C15H12Cl4N4S4 (C2/c); r2SCAN+rVV10; shortest C–H bond length 1.08 Å; shortest C–N bond length 1.34 Å; C–C nearest-neighbor distance 1.39 Å; shortest N–S bond length 1.58 Å; shortest C–Cl bond length 1.78 Å; shortest H–Cl bond length 2.52 Å
Na2TlRhO4 (P2/m); r2SCAN; shortest Rh–O bond length 2.08 Å; shortest Tl–O bond length 2.28 Å; shortest Na–O bond length 2.33 Å
C28H22Cd3O20P4 (P-1); r2SCAN+rVV10; shortest H–O bond length 1.00 Å; shortest H–C bond length 1.08 Å; shortest C–O bond length 1.23 Å; C–C nearest-neighbor distance 1.38 Å; shortest P–O bond length 1.51 Å; shortest Cd–O bond length 2.19 Å
C14H18Co2N2O14 (P-1); r2SCAN+U+rVV10; shortest H–O bond length 0.97 Å; shortest H–C bond length 1.08 Å; shortest C–O bond length 1.25 Å; shortest N–C bond length 1.34 Å; C–C nearest-neighbor distance 1.38 Å; shortest Co–O bond length 2.05 Å